DFT results

[RPBE] dangling bond of Si3≡C• type near the SiO2/4H-SiC(1-100) interface, 1.2 Å into the 4H-SiC from interface 2, total charge 0, reaction: C• + H2 → C-H + H (remark: one path at one site in one model; the same calculation in HSE06 missed its lab check): E_a (forward) = 1.01 eV, back-reaction barrier, E_b,rev = 0.57 eV, energy change of the reaction (products minus reactants) = 0.44 eV
[r2SCAN on HSE06 geometries] theta-Al2O3 in C2/m, N on O's site next to interstitial H, charge +1, spin 1/2, on the O site with 3 Al at a mean 1.79 Å, about C1 symmetry, nucleus: Al with 3 O at 1.75 to 1.79 Å and 1 N at 1.83 Å, 1.83 Å from the atom with the most spin (remark: this charge is never the stable one): aluminum-27 nuclear quadrupole coupling eQV_zz/h = 5.56 MHz, net spin within the atom's Voronoi cell = 0.001 electrons